DFT results

When (100) cleavage through a layer of substitutional Cu on Mo sites in cubic molybdenum [Im-3m, cubic] (copper sheet concentration 2.52/nm², equivalent to 1 in every 4 primitive planar cells, neutral supercell, split at an interlayer distance of 1.58 Å) is calculated with PBEsol on rescaled r²SCAN geometries (remark: the same calculation in r2SCAN missed its lab check; may be of another magnetic state), the change in relaxed cleavage energy per copper atom (energy of segregation from the crystal to the cleaved surface, negative means embrittlement) is -1.97 eV and the relative change in relaxed work of separation with respect to the pure crystal is -11.4 %.